compound; case; functional; remark; min. E_seg, E(most stable segregation site) − E(most stable site in bulk Cu) [eV]
fcc Cu Σ3(111)[1-10] symmetric tilt GB (coherent twin) with Ti solute; boundary loaded with 1.51 solute atoms per nm²; RPBE; "the same calculation in r2SCAN missed its lab check; the solute's site lies off the boundary plane"; 0.01